Calculated properties

amorphous phase of In-Ga-Zn-O with 3:1:1 cation stoichiometry, In atom (with a share of the trapped electrons; neighbours O at 2.15, 2.17 and 2.26 Å; nearest metal Zn at 2.52 Å; 2.68 Å from the defect) at interstitial H (charge -1; as a hydroxyl; nearest metals In at 2.4 Å, In at 2.7 Å, In at 2.7 Å, In at 3.0 Å and Ga at 3.2 Å) / HSE06 on r2SCAN geometries (remark: such values missed their lab check, which had only other elements; a learned potential made the glass; the structure isn't a minimum in HSE06; it may ionize in a larger cell; metals trap two of the electrons, and in HSE06 such forms are almost never as stable as charge +1) / ¹¹⁵In NQCC (C_Q) -317 MHz / asymmetry parameter of the nuclear quadrupole interaction 0.84